Ni7FeB4 in Cmm2
functional: r²SCAN
a: 4.197 Å
unit cell dimension b: 7.058 Å
cell length c: 6.985 Å
mass density: 8.184 g/cc
mean distance to the closest neighbouring atom: 2.115 Å

tetragonal SnSrO3 in I4/mcm, uniaxial [110] strain of -1.2%
functional: MACE-MPA-0 (machine-learned potential)
strain energy per atom: 1.258 meV/atom
uniaxial stress (tension positive): -2.470 GPa